Simulation summary

Within PBE0-D3(BJ)//ωB97X-D3(BJ), the gas-phase dissociative electron attachment e⁻ + W(CO)5(py) → W(CO)4(py)⁻ + CO (py: pyridine) (remark: not checked against measurements) is found to have a thermochemical threshold at 0 K of 0.21 eV.

the gas-phase dissociative electron attachment e⁻ + InCl(NMe3) → In(NMe3)⁻ (as loosely held pieces) + Cl was studied in ωB97M-V//ωB97X-D3(BJ) (remark: not checked against measurements), where its thermochemical threshold at 0 K equals 4.62 eV.

the gas-phase ion-pair formation e⁻ + Mo(C2H4)(CO)3 → Mo(CO)3⁻ + C2H4⁺ + e⁻ was studied in CCSD(T)//ωB97X-D3(BJ) (remark: not checked against measurements), where its thermochemical threshold at 0 K equals 10.37 eV.

the gas-phase dissociative ionization e⁻ + InCl2(iPr-amd) → InCl(iPr-amd)⁺ + Cl + 2 e⁻ (iPr-amd: N,N'-diisopropylacetamidinato) was studied in PBE0-D3(BJ)//ωB97X-D3(BJ) (remark: not checked against measurements), where its thermochemical threshold at 0 K equals 10.22 eV.

the gas-phase dissociative electron attachment e⁻ + CoCp(CO)(thf) → Co(CO)(thf)⁻ (as loosely held pieces) + Cp (thf: tetrahydrofuran) was studied in ωB97M-V//ωB97X-D3(BJ) (remark: not checked against measurements; a ground state's spin is unsure; spin-contaminated), where its thermochemical threshold at 0 K equals 3.43 eV.

Within r²SCAN-D4//ωB97X-D3(BJ), the gas-phase ion-pair formation e⁻ + CoCp(CO)(py) → CoCp(py)⁻ + CO⁺ + e⁻ (py: pyridine) (remark: not checked against measurements; the double hybrid and the other functionals disagree; a ground state's spin is unsure) is found to have a thermochemical threshold at 0 K of 14.62 eV.

Within ωB97M-V//ωB97X-D3(BJ), the gas-phase dissociative ionization e⁻ + P(NEtMe)2(OH) → P(NEtMe)(OH)⁺ + NEtMe + 2 e⁻ (remark: not checked against measurements) is found to have a thermochemical threshold at 0 K of 8.84 eV.

the gas-phase ion-pair formation e⁻ + SeH(NEt2) → Se(NEt2)⁺ + H⁻ + e⁻ was studied in B2GP-PLYP-D3(BJ)//ωB97X-D3(BJ) (remark: not checked against measurements), where its thermochemical threshold at 0 K equals 9.50 eV.

Within B2GP-PLYP-D3(BJ)//ωB97X-D3(BJ), the gas-phase dissociative ionization e⁻ + ScH(NEtMe)2 → ScH(NEtMe)⁺ + NEtMe + 2 e⁻ (remark: not checked against measurements) is found to have a thermochemical threshold at 0 K of 9.43 eV.

Within PBE0-D3(BJ)//ωB97X-D3(BJ), the gas-phase dissociative ionization e⁻ + TaCl4(hfac) → TaCl3(hfac)⁺ + Cl + 2 e⁻ (hfac: hexafluoroacetylacetonato) (remark: not checked against measurements) is found to have a thermochemical threshold at 0 K of 10.67 eV.

the gas-phase ion-pair formation e⁻ + Pt(OH)(dmap) → Pt(OH)⁻ + dmap⁺ (rearranged) + e⁻ (dmap: 1-dimethylamino-2-propoxo) was studied in PBE0-D3(BJ)//ωB97X-D3(BJ) (remark: not checked against measurements), where its thermochemical threshold at 0 K equals 6.67 eV.

the gas-phase dissociative electron attachment e⁻ + Mg(NH2)(OtBu) → Mg(NH2)⁻ + OtBu was studied in CCSD(T)//ωB97X-D3(BJ) (remark: not checked against measurements), where its thermochemical threshold at 0 K equals 3.26 eV.

the gas-phase dissociative ionization e⁻ + Hf(CF3)(NMe2)3 → Hf(CF3)(NMe2)2 + NMe2⁺ (rearranged) + 2 e⁻ was studied in ωB97M-V//ωB97X-D3(BJ) (remark: not checked against measurements), where its thermochemical threshold at 0 K equals 10.13 eV.

the gas-phase dissociative electron attachment e⁻ + V(OH)(OEt)3 → V(OH)(OEt)2 + OEt⁻ was studied in PBE0-D3(BJ)//ωB97X-D3(BJ) (remark: not checked against measurements), where its thermochemical threshold at 0 K equals 1.85 eV.

Within ωB97M-V//ωB97X-D3(BJ), the gas-phase dissociative electron attachment e⁻ + FeCpMe(CO)2 → FeCpMe(CO)⁻ + CO (remark: not checked against measurements; the double hybrid and the other functionals disagree) is found to have a thermochemical threshold at 0 K of 0.14 eV.

the gas-phase dissociative electron attachment e⁻ + RuCpH(CO) → RuH(CO) + Cp⁻ was studied in CCSD(T)//ωB97X-D3(BJ) (remark: not checked against measurements; some of this molecule's thresholds have a large triples correction), where its thermochemical threshold at 0 K equals 2.20 eV.

electron attachment to an isolated SeH(NiPr$_{2}$) molecule with dissociation into neutral SeH and the NiPr$_{2}$⁻ anion was studied in CCSD(T)//ωB97X-D3(BJ) (remark: not checked against measurements), where its thermochemical threshold at 0 K equals 1.13 eV.

the gas-phase dissociative ionization e⁻ + La(NMe2)3 → La(NMe2)2 + NMe2⁺ (rearranged) + 2 e⁻ was studied in ωB97M-V//ωB97X-D3(BJ) (remark: not checked against measurements), where its thermochemical threshold at 0 K equals 9.22 eV.

Within B2GP-PLYP-D3(BJ)//ωB97X-D3(BJ), the gas-phase dissociative electron attachment e⁻ + NbCl4(OSiMe3) → NbCl3(OSiMe3)⁻ + Cl (remark: not checked against measurements) is found to have a thermochemical threshold at 0 K of 1.48 eV.

Within CCSD(T)//ωB97X-D3(BJ), the gas-phase dissociative electron attachment e⁻ + TaCl3(NMe2) → TaCl2(NMe2)⁻ + Cl (remark: not checked against measurements; a ground state's spin is unsure) is found to have a thermochemical threshold at 0 K of 3.57 eV.

the gas-phase dissociative ionization e⁻ + YCl3(SMe2) → YCl2(SMe2) + Cl⁺ + 2 e⁻ was studied in CCSD(T)//ωB97X-D3(BJ) (remark: not checked against measurements), where its thermochemical threshold at 0 K equals 18.64 eV.

Within B2GP-PLYP-D3(BJ)//ωB97X-D3(BJ), the gas-phase dissociative electron attachment e⁻ + Se(NH2)(NHtBu) → Se(NHtBu) + NH2⁻ (remark: not checked against measurements) is found to have a thermochemical threshold at 0 K of 1.49 eV.

Within ωB97M-V//ωB97X-D3(BJ), the gas-phase dissociative ionization e⁻ + Fe(CO)3(PF3) → Fe(CO)2(PF3) + CO⁺ + 2 e⁻ (remark: not checked against measurements; the double hybrid and the other functionals disagree; a ground state's spin is unsure) is found to have a thermochemical threshold at 0 K of 15.58 eV.

Within PBE0-D3(BJ)//ωB97X-D3(BJ), the gas-phase dissociative ionization e⁻ + Pt(vtms)(CO)2 → Pt(CO)2 + SiMe3(vinyl)⁺ + 2 e⁻ (vtms: vinyltrimethylsilane) (remark: not checked against measurements) is found to have a thermochemical threshold at 0 K of 10.30 eV.

the gas-phase dissociative electron attachment e⁻ + MnCp(CO)2(PH3) → Mn(CO)2(PH3) + Cp⁻ was studied in r²SCAN-D4//ωB97X-D3(BJ) (remark: not checked against measurements; the double hybrid and the other functionals disagree), where its thermochemical threshold at 0 K equals 3.01 eV.

the gas-phase ion-pair formation e⁻ + CoH(iPr-amd) → CoH⁻ + iPr-amd⁺ (rearranged) + e⁻ (iPr-amd: N,N'-diisopropylacetamidinato) was studied in B2GP-PLYP-D3(BJ)//ωB97X-D3(BJ) (remark: not checked against measurements; a ground state's spin is unsure), where its thermochemical threshold at 0 K equals 8.92 eV.

Within r²SCAN-D4//ωB97X-D3(BJ), the gas-phase dissociative ionization e⁻ + SiCl(NMe2)3 → SiCl(NMe2)2 + NMe2⁺ (rearranged) + 2 e⁻ (remark: not checked against measurements) is found to have a thermochemical threshold at 0 K of 9.79 eV.

Within CCSD(T)//ωB97X-D3(BJ), the gas-phase ion-pair formation e⁻ + TaCl3(OEt) → TaCl3⁻ + OEt⁺ (rearranged) + e⁻ (remark: not checked against measurements; a ground state's spin is unsure) is found to have a thermochemical threshold at 0 K of 9.56 eV.

the gas-phase dissociative ionization e⁻ + TiCl$_{4}$(thf) → TiCl$_{3}$(thf) + Cl⁺ + 2 e⁻ (thf: tetrahydrofuran) was studied in B2GP-PLYP-D3(BJ)//ωB97X-D3(BJ) (remark: not checked against measurements), where its thermochemical threshold at 0 K equals 16.14 eV.

Within PBE0-D3(BJ)//ωB97X-D3(BJ), the gas-phase dissociative ionization e⁻ + Zr(SiMe3)(OMe)3 → Zr(SiMe3)(OMe)2 + OCH3⁺ (rearranged) + 2 e⁻ (remark: not checked against measurements) is found to have a thermochemical threshold at 0 K of 12.38 eV.

the gas-phase dissociative ionization e⁻ + HfMe(NMe2)2 → HfMe(NMe2) + NMe2⁺ (rearranged) + 2 e⁻ was studied in r²SCAN-D4//ωB97X-D3(BJ) (remark: not checked against measurements; the spin-orbit correction may lower a closed shell slightly too much), where its thermochemical threshold at 0 K equals 9.92 eV.

the gas-phase dissociative electron attachment e⁻ + SiF2(NHtBu) → SiF2⁻ + NHtBu was studied in CCSD(T)//ωB97X-D3(BJ) (remark: not checked against measurements), where its thermochemical threshold at 0 K equals 2.07 eV.